Calculated properties

At the HSE06 level, a C atom occupying a N lattice site in h-BN in P63/mmc, no. 194 (at the measured lattice, charge 0, spin 1/2, about D3h symmetry, nucleus: B with 3 N at 1.44 to 1.46 Å, 2.9 Å from the atom with the most spin, mean of 3 alike) (remark: in a test radical the isotropic part was over 25% off the all-electron value) shows a ¹¹B isotropic HFCC of -1.31 MHz and a dipolar hyperfine coupling T of ¹¹B (A∥ = a_iso + 2T) of -0.52 MHz.